DFT results

According to DFT (r2SCAN), a Zr–Zr defect pair (Zr$_{Sc}$–Zr$_{Sc}$) in cubic scandia (net charge -2, at the Sc lattice position having 6 O atoms 2.08 to 2.16 Å away) (remark: such values missed their lab check, which had only other elements) has an initial-state Sc 2p core-level shift ΔE$_{B}$ with respect to the perfect crystal for the atom at 2.7 Å from the defect centre of -0.59 eV, an initial-state Sc 2p core-level shift ΔE$_{B}$ with respect to the perfect crystal for the atom at 2.9 Å from the defect centre of -1.02 eV, an initial-state Sc 2p core-level shift ΔE$_{B}$ with respect to the perfect crystal for the atom at 3.0 Å from the defect centre of -1.05 eV, an initial-state Sc 2p core-level shift ΔE$_{B}$ with respect to the perfect crystal for the atom at 3.2 Å from the defect centre of -0.67 eV, an initial-state Sc 2p core-level shift ΔE$_{B}$ with respect to the perfect crystal for the atom at 3.6 Å from the defect centre of -0.48 eV and an initial-state Sc 2p core-level shift ΔE$_{B}$ with respect to the perfect crystal for the atom at 3.7 Å from the defect centre of -0.42 eV.